Calculated properties

Within HSE06 hybrid DFT, Ca2GdRuO6 (Pc) is found to have a calculated band gap of 2.74 eV.